Computed values

Task: estimate the DFT-PBEsol result for GaN (wurtzite), Gd content 16.7% of cation sites ((0001) film at 0% biaxial strain, one quasi-random Ga40Gd8N48 cell, uniform polarization reversal through the layered hexagonal structure) (remark: the same calculation in r2SCAN+rVV10 missed its lab check; real films switch at far lower fields).
Answer: intrinsic coercive field from the path's steepest slope (forward) 35.7 MV/cm and intrinsic coercive field from the path's steepest slope (backward) 35.6 MV/cm

Q: What does r2SCAN with semicore states give for a Zn atom (bonded to 5 O at 1.92 to 2.38 Å) in amorphous InGaZnO4 (cooled at 3 K/ps) (defect-free, quenched sample 3) (remark: such values missed their lab check; a learned potential made the glass)?
A: The quadrupole coupling C_Q of ⁶⁷Zn is -22.3 MHz.

Q: What does optB88-vdW//r2SCAN+rVV10 give for the reaction CH3O3S* + H* → MeSO3H at a full inhibitor layer of methanesulfonic acid (bound by MeSO3H + OH* → CH3SO3* + H2O; 4.2 per nm²) on a-HfO2 (6.7 OH/nm²) (1.19 nm² cell) (remark: r2SCAN+rVV10 missed its lab check on layers' densities and losses; one patch of a glass that a learned potential made)?
A: The reaction energy (to the separated products) is 2.21 eV.

Q: What does ωB97M-V//ωB97X-D3(BJ) give for gaseous BMe(NEtMe) (name: (ethylmethylamido)(methyl)boron) (remark: not checked against measurements; more diffuse functions might bind the anion more; the ion is at best metastable)?
A: The adiabatic electron affinity is -0.06 eV and the anion vertical detachment energy is 0.16 eV.

Q: What does HSE06 on r2SCAN geometries give for an In atom (with a share of the trapped electrons; neighbours O at 2.19, 2.24, 2.27, 2.29 and 2.40 Å; nearest metal In at 2.99 Å; 2.01 Å from the defect) at an O vacancy (charge 0; the missing O was bonded to 4 In; nearest metals In at 1.8 Å, In at 2.0 Å, In at 2.8 Å, In at 2.8 Å and In at 3.7 Å) in amorphous In-Zn mixed oxide with a molar In-to-Zn ratio of 5:1 (remark: such values missed their lab check, which had only other elements; a learned potential made the glass; the structure isn't a minimum in HSE06; it may ionize in a larger cell; includes a lasting rearrangement of the glass)?
A: The quadrupole coupling C_Q of ¹¹⁵In is -212 MHz and the field-gradient asymmetry η is 0.42.

Q: What does rev-vdW-DF2 give for atomic F adsorbed on Cu(100), with half a layer of Cl in fourfold hollows (c(2×2)) (coverage 0.99 per nm²) (remark: not checked against measurements)?
A: The adsorption energy (negative if bound) is -3.27 eV and the adsorption energy (against half a free F2 molecule) is -2.09 eV.

Q: What does harmonic transition-state theory on rev-vdW-DF2 give for cyclo[CCH(O)CHCHCHCH](ads) → CHCHCHCHCCHO(ads) on Ir(211) (remark: this method missed its lab check on barriers)?
A: The log10 of the forward rate constant in s⁻¹ (200 °C) is 8.1, the log10 of the forward rate constant in s⁻¹ (300 °C) is 9.2, the log10 of the forward rate constant in s⁻¹ (400 °C) is 9.9 and the log10 of the backward rate constant in s⁻¹ (300 °C) is -0.2.

Task: estimate the PBEsol on r2SCAN geometries result for an Mo atom dissolved interstitially in amorphous Ta2O5 (charge +5, mean over cells) (remark: not checked against measurements; a learned potential made the glass; a saddle is unconfirmed; a lower path may be missing).
Answer: barrier to migrate 10 Å from its lowest site 3.74 eV

Task: estimate the RPBE + a Boltzmann size-effect model result for Ta (Im-3m) (averaged over orientations, single crystal with fully diffuse surfaces) (remark: not checked against measurements).
Answer: square-wire resistivity at 295 K (5 nm wide) 22.4 μΩ cm, square-wire resistivity at 295 K (10 nm wide) 18.0 μΩ cm, square-wire resistivity at 295 K (20 nm wide) 15.9 μΩ cm and square-wire resistivity at 295 K (50 nm wide) 14.7 μΩ cm

Task: estimate the r2SCAN-D4//PBE0-D3(BJ) result for the gas-phase reaction Al(iPr-amd)I2 → AlHI2 + CH3CH(CH3)NC(CH3)NC(CH3)CH3 (iPr-amd: N,N'-diisopropylacetamidinate) (remark: the same calculation in ωB97M-V missed its lab check on main-group barriers; the saddle lies below the separated products; a bond opens before this saddle, over an unknown barrier).
Answer: activation enthalpy at 298 K (one step) 172.1 kJ/mol

Q: What does RPBE//rev-vdW-DF2 give for the reaction CH2CHCH* → CHCHCH* + H* on Mo(110) (remark: not checked against measurements)?
A: The reaction energy (each species adsorbed separately) is -0.35 eV.

Task: estimate the PBEsol on r2SCAN+rVV10 geometries result for the 180° DW on (21-30) in wurtzite-type Al0.667Ga0.333N (an IDB* with a kink every 2½ cells, whose step moves those kinks, one random arrangement of 216 sites) (remark: not checked against measurements).
Answer: wall energy 325 mJ/m²

Task: estimate the PBEsol on r2SCAN+rVV10 geometries result for RP-phase Ca3Zr2O7 ((001) film at +2% biaxial strain, space group Cmc21, the ideal Ruddlesden-Popper cell's axes a ≤ b) (remark: not checked against measurements).
Answer: mean Born effective charge of O along a -2.64 e, mean Born effective charge of O along b -2.64 e and mean Born effective charge of O along c -2.56 e

Task: estimate the RPBE//rev-vdW-DF2 result for the reaction AlCpCl* → AlCl* + (Cp)* on Al-terminated Al3Ta(110) (remark: this method puts whole depositions too far uphill).
Answer: reaction energy (each species adsorbed separately) 0.39 eV

Q: What does DFT-HSE06 give for Be on Si's site in alpha-quartz SiO2 (P3221) (net spin 1 μB at charge -1 and 0 μB at charge -2) (remark: such values missed their lab check)?
A: The emission width at 0 K (electron capture at charge -1) is 0.70 eV and the emission width at 0 K (hole capture at charge -2) is 0.50 eV.

Task: estimate the HISS result for molecular O2 trapped interstitially in an amorphous In/Ga/Zn oxide, In:Ga:Zn = 5:1:3 (remark: a learned potential made the glass; not checked against measurements, and a related check on crystals missed).
Answer: standard deviation over sites beside voids of the transition level (0/-1) 0.35 eV and standard deviation over sites beside voids of the transition level (-1/-2) 0.37 eV

Q: What does rev-vdW-DF2 give for the H-elimination step BH2N(C(CH3)(NCH3))(CH3)(ad) → BHN(C(CH3)(NCH3))(CH3)(ad) + H(ad) on Ru(0001) (remark: this method missed its lab check)?
A: The activation barrier from the adsorbed reactant is 0.16 eV and the energy of the transition state relative to the gas-phase reactant is -3.31 eV.

Task: estimate the r2SCAN ΔSCF on r2SCAN+rVV10 geometries result for a Cl atom (bonded to Al and 2 Ru of the surface) of reacted HfCl4 (split into Cl3Hf (on Al and Ru) and Cl (on Al and Ru)) on clean RuAl(110) surface (coverage 1.00 per nm²) (remark: not checked against measurements; other products may be lower).
Answer: core-level Cl 2p3/2 binding-energy shift (relative to Cl bonded to Hf in gaseous HfCl4, after adding the adsorbate-free surface's work function) -2.55 eV, initial-state part of the Cl 2p3/2 shift (relative to Cl bonded to Hf in gaseous HfCl4, after adding the adsorbate-free surface's work function) 0.43 eV and final-state (screening) part of the Cl 2p3/2 shift (relative to Cl bonded to Hf in gaseous HfCl4, after adding the adsorbate-free surface's work function) -2.98 eV

Task: estimate the r2SCAN+rVV10 result for hydroxyl-terminated bixbyite In2O3(111) (3.4 bridging OH nm⁻²) with an additional 2.3 HCl nm⁻² adsorbed (1.78 nm² cell) (remark: a rebuilt layer, which a real surface needn't reach; from a provisional projection).
Answer: mean Cl-In ICOHP (added Cl bonded to 2 In) -2.78 eV and mean Cl-In bond order ICOBI (added Cl bonded to 2 In) 0.39

Q: What does r2SCAN+rVV10//rev-vdW-DF2 give for NH-precovered Rh(211) (9.4 NH per nm²) with adsorbed N2H4 (1.07 nm² cell) (remark: the same calculation in rev-vdW-DF2 missed its lab check on clean surfaces; the slab's lower magnetic state isn't used)?
A: The adsorption energy (negative if bound) is -0.92 eV and the change in adsorption energy from the clean surface (positive if weaker) is 1.05 eV.

Q: What does CCSD(T)//ωB97X-D3(BJ) give for the reaction SbCl3(OH2)(g) + e⁻ → SbCl2(OH2)⁺(g) + Cl(g) + 2e⁻ (remark: not checked against measurements)?
A: The thermochemical threshold energy at 0 K is 10.53 eV.

Q: What does HSE06-D3(BJ) on r2SCAN+rVV10 geometries give for an antiparallel bilayer of ZrS2 on H-MoTe2 sliding from AbA BaC to AbA CbA stacking (sites lettered from the bottom, anions in capitals, strained to a common lattice) (remark: not checked against measurements)?
A: The change in the electrostatic potential step (vacuum above minus below) is -86.6 mV and the switchable 2D polarization (half the magnitude of the change in the vertical dipole per area) is 0.384 pC/m.

Q: What does DFT-r2SCAN give for Hf-doped ZnO (P63mc, 6.25% of Zn sites substituted, 2.6×10²¹ cm⁻³) (periodic array of neutral dopants, at the undoped r2SCAN lattice, no spin-orbit coupling) (remark: not checked against measurements)?
A: The Fermi level above the conduction band edge is 2.329 eV.

Q: What does DFT-r2SCAN give for an O atom (bonded to 2 In and 2 Zn; 2.50 Å from the defect) at interstitial H (charge -1; as H on metal; nearest metals Zn at 1.6 Å, Zn at 1.7 Å, In at 2.6 Å, In at 2.7 Å and In at 3.5 Å) in a-In–Ga–Zn–O with cation ratio In:Ga:Zn = 3:1:1 (remark: not checked against measurements; a learned potential made the glass; usually not the lowest form at this charge; includes a lasting rearrangement of the glass; without the cell's charged background, about 0.2 eV higher per unit of positive charge; with the core hole its sign may differ)?
A: The initial-state O 1s binding-energy shift (relative to its element's mean in the defect-free film) is -0.11 eV and the initial-state O 1s binding-energy shift (relative to the same atom without the defect) is 0.14 eV.

Q: What does transition-state theory on optB88-vdW//r2SCAN+rVV10 give for the reaction C6H6N* + H2 → aniline + H* at a full inhibitor layer of aniline (bound by aniline + OH* → C6H6N* + H2O; 2.7 per nm²) on a-TiO2 (4.1 OH/nm²) (1.46 nm² cell, gas at 10 Pa) (remark: r2SCAN+rVV10 missed its lab check on layers' densities and losses; one patch of a glass that a learned potential made)?
A: The log10 of the net rate per site in s⁻¹, ignoring competing reactions (150 °C) is -12.6, the log10 of the net rate per site in s⁻¹, ignoring competing reactions (250 °C) is -8.9, the log10 of the net rate per site in s⁻¹, ignoring competing reactions (350 °C) is -6.6 and the log10 of the net rate per site in s⁻¹, ignoring competing reactions (450 °C) is -5.2.

Task: estimate the rev-vdW-DF2 result for a stack of two identically oriented WSi2N4 monolayers in the AbBcBbA BcCaCcB arrangement (sites lettered from the bottom, anions in capitals) (remark: not checked against measurements).
Answer: electrostatic potential step (vacuum above minus below) 139.2 mV, interlayer shear mode of rigid layers 14.8 cm-1, interlayer breathing mode of rigid layers 27.2 cm-1 and mean electrostatic potential at the upper layer's atoms minus the lower's 135.7 mV

Task: estimate the ωB97M-V//ωB97X-D3(BJ) result for gaseous CuCp(PMe3) (name: (cyclopentadienyl)(trimethylphosphine)copper).
Answer: change in the cation's energy on relaxing from the neutral's geometry -0.18 eV

Q: What does r2SCAN+rVV10 give for monoclinic P21/c HfO2 doped with 6.25% Ti on the cation sites (clamped to the polar phase's (001) plane at -3% biaxial strain, in its own lowest orientation, one quasi-random Hf30Ti2O64 cell) (remark: not checked against measurements)?
A: The mean static permittivity (at fixed strain) is 17.4, the static permittivity normal to the film (at fixed strain, with its long axis along the film's normal and its twofold axis in the film's plane) is 14.9, the mean optical permittivity is 4.76, the lowest principal static permittivity (at fixed strain) is 14.4, the middle principal static permittivity (at fixed strain) is 18.3 and the highest principal static permittivity (at fixed strain) is 19.4.

Task: estimate the DFT-r2SCAN result for Li/Nb co-substituted wurtzite GaN with cation-site fractions of 16.7% Li and 16.7% Nb (stress-free, one quasi-random Ga32Li8Nb8N48 cell) (remark: not checked against measurements; the gap is narrow, which makes responses unsure).
Answer: longitudinal sound speed along c at open circuit 6.09 km/s

Q: What does LAK give for alpha-ThSi2-type lanthanum digermanide (r2SCAN structure)?
A: The product ρλ of resistivity and mean free path (constant mean free path, along a) is 19.9 ×10⁻¹⁶ Ω m², the product ρλ of resistivity and mean free path (constant mean free path, along c) is 15.0 ×10⁻¹⁶ Ω m² and the product ρλ of resistivity and mean free path (constant mean free path, from the conductivity's mean over directions) is 18.0 ×10⁻¹⁶ Ω m².

Task: estimate the r2SCAN-D4//ωB97X-D3(BJ) result for the reaction IrCl3(g) + e⁻ → IrCl2⁺(g) + Cl⁻(g) + e⁻ (remark: not checked against measurements).
Answer: thermochemical threshold energy at 0 K 8.87 eV

Task: estimate the scalar-relativistic MP2 result for an isolated neutral P–Fe atom pair (lowest electronic state found, relative to the separate atoms) (remark: not checked against measurements; less sure, as one determinant describes the pair poorly).
Answer: interaction energy (2 Å apart) -1.015 eV